Q: What does r2SCAN give for Bi₄K₃Te₈ in P3̄m1?
A: The formation energy per atom is -0.58 eV/atom.

Task: estimate the r2SCAN result for an AcB₄O₆N(101) slab in Pmn2₁.
Answer: E_surf 0.96 J/m²

Task: estimate the r2SCAN+rVV10 result for a TaAgO₃(101̄4) slab in R3̄c.
Answer: IP 5.84 eV

Q: What does HSE06, with the vacuum from r2SCAN+rVV10 give for an AlGaS₃(100) slab in C2/m?
A: The ionization energy of the lowest-energy surface (HSE06) is 6.58 eV and the HSE06 electron affinity is 3.94 eV.

Q: What does r2SCAN+rVV10 give for the (10-11) surface of BaCuP in P63/mmc?
A: The E_surf is 1.02 J/m².

Task: estimate the PBEsol result for BN (wurtzite, doping 2E+16 cm⁻³, layer thickness 10 µm).
Answer: energy above the parent binary compounds 16.4 meV atom⁻¹

Q: What does VASP (PBEsol with hybrid band edges) give for arsenic-doped WSe₂ with a dopant concentration of 10^17.1 cm⁻³, annealed at 425 °C after growth at 1100 °C, an anion share of 0.3 and a hydrogen partial pressure of 10^−3.5 bar (remark: in holes, at the solubility limit)?
A: The doping limit in cm⁻³ (log10) is 18.44.

Task: estimate the r2SCAN+rVV10 result for PbTe₃ in I4/mcm.
Answer: formation energy per atom -0.12 eV/atom